Simulation summary

When anatase TiO2 with 2 La for Ti and 1 W for Ti in 16 formula units (lowest arrangement found, stress-free, space group P1) is calculated with DFT (PBEsol) (remark: not checked against measurements), the lowest Γ-point optical phonon frequency (48-atom cell, no LO-TO splitting) is 51 cm⁻¹ and the maximum optical phonon frequency at Γ (48-atom cell, LO–TO splitting neglected) is 928 cm⁻¹.

When a perovskite SrZrO3 supercell of 8 formula units with 2 Zr replaced by Nb and 1 Sr removed (most stable configuration found, fully relaxed cell, P1 symmetry) is calculated with DFT (PBEsol) (remark: not checked against measurements), the lowest Γ-point optical phonon frequency (39-atom cell, no LO-TO splitting) is 68 cm⁻¹ and the maximum optical phonon frequency at Γ (39-atom cell, LO–TO splitting neglected) is 815 cm⁻¹.

We ran DFT (PBEsol) on Ruddlesden-Popper Sr4Ti3O10 with 2 Sr replaced by Pb per 2 formula units (most stable configuration found, fully relaxed cell, P1 symmetry) (remark: not checked against measurements) and found that its lowest Γ-point optical phonon frequency (34-atom cell, no LO-TO splitting) is 47 cm⁻¹ and its maximum optical phonon frequency at Γ (34-atom cell, LO–TO splitting neglected) is 810 cm⁻¹.